1. ScHfCu4 (P4/mmm): GGA-PBEsol energy of formation -0.20 eV per atom
2. LaAgGa2 (R-3m): PET-OMAD-S (machine-learned potential) volume 21.5 Å³ per atom
3. Cd2I3Cl3 (C2): GGA-PBEsol (remark: without LO-TO splitting) top optical phonon 260 cm⁻¹
4. NiMoTi₂ (Fm3̄m, no. 225), at the lattice parameters of Ti₂MoAl: optB88-vdW+SOC net moment 0.00 μB per atom
5. ordered TiNbSe₀.₂₅S₀.₇₅ (I4mm, no. 107): rVV10 density of states within about 0.4 eV of the Fermi level 0.663 states/eV per atom, shear modulus (Hill average) 46.69 GPa, Young's modulus (Hill average) 115.4 GPa, highest zone-centre vibration of the computed cell 328.9 cm⁻¹, energy of mixing from TiNbSe and TiNbS in the P4/nmm structure 2.800 meV/atom, Poisson's ratio (Hill average) 0.236
6. RhAl7 (P4/mmm): PET-OMat-S (machine-learned potential) bulk modulus 70 GPa
7. W₄TaHf (Cmmm, no. 65): PET-OMAD-S (machine-learned potential) shear modulus (Hill average) 86.04 GPa, Young's modulus (Hill average) 228.6 GPa, Poisson's ratio (Hill average) 0.329, longitudinal speed of sound in a polycrystal 4.311 km/s, transverse speed of sound in a polycrystal 2.178 km/s, elastic Debye temperature 284.4 K
8. AlGaTe₃ (Cmc2₁, no. 36): LDA hole mass (harmonic mean over directions) 0.461 m_e